PBEsol+DMFT run on MnRhCoSi in F-43m, Ga_Co, 1 in 8 finished: largest lasting moment of a d shell in the paramagnet = 3.611 μB, largest instantaneous moment of a d shell = 3.757 μB
PBEsol+DMFT run on Mo3VTe8 in P-6m2, Va_Te× (site 3 of 4), 36-atom cell finished: largest lasting moment of a d shell in the paramagnet = 0.739 μB, largest instantaneous moment of a d shell = 1.974 μB
PBEsol+DMFT run on α-NiMoO4, Se_Mo (site 2 of 2), 1 in 4 finished: largest lasting moment of a d shell in the paramagnet = 1.848 μB, largest instantaneous moment of a d shell = 1.897 μB
PBEsol+DMFT run on Hf2CrRh in P4/mmm finished: largest lasting moment of a d shell in the paramagnet = 0.974 μB, largest instantaneous moment of a d shell = 2.193 μB
PBEsol+DMFT run on DyTi2In4 in I4/mmm finished: largest lasting moment of a d shell in the paramagnet = 0.360 μB, largest instantaneous moment of a d shell = 1.710 μB, mass enhancement of the quasiparticles = 1.257
PBEsol+DMFT run on KMnF4 in P21/c finished: largest lasting moment of a d shell in the paramagnet = 3.926 μB, largest instantaneous moment of a d shell = 3.976 μB
PBEsol+DMFT run on Pt5Pd in P4/mmm finished: largest lasting moment of a d shell in the paramagnet = 0.079 μB, largest instantaneous moment of a d shell = 0.747 μB, mass enhancement of the quasiparticles = 1.016
PBEsol+DMFT run on D03 Fe3Ga in Fm-3m, Al_Fe (next to 8 Fe), 1 in 24 finished: largest lasting moment of a d shell in the paramagnet = 2.287 μB, largest instantaneous moment of a d shell = 2.581 μB